Simulation summary

Crystal; Space group; System; Functional; Remark; Hafnium-177 hyperfine interaction tensor eigenvalue closest to zero [MHz]; ¹⁷⁷Hf principal hyperfine coupling constant (middle by magnitude) [MHz]; ¹⁷⁷Hf A-tensor eigenvalue of largest magnitude [MHz]
HZO (HfZrO4); Pc; Al substituting for Hf (AlHf), polar orthorhombic phase, Hf and Zr in alternate (001) planes, charge +1, spin 1, about C1 symmetry, nucleus: Hf with 7 O at 2.02 to 2.23 Å, 3.73 Å from the atom with the most spin; DFT-HSE06; "a lower, rearranged state exists; the isotropic part lacks core polarization"; -12.3; -12.8; -13.5
monoclinic hafnium oxide; P21/c; W substituting for Hf (WHf), charge 0, spin 1, about C1 symmetry, nucleus: Hf with 7 O at 2.05 to 2.24 Å, 3.42 Å from the atom with the most spin; DFT-HSE06; "hardly checked against measurements for such a metal; the isotropic part lacks core polarization"; 4.81; 5.20; 5.61